[r²SCAN] PtCo₄Fe, (10-10)-oriented film, ≈10 Å thick, Co → Pd substitution at the outermost Co sites: work function φ = 4.43 eV
[HSE] (100)-oriented Sn₂AuPtSr surface in P4/nmm, No. 129, film thickness 9.4 Å: work function φ = 3.99 eV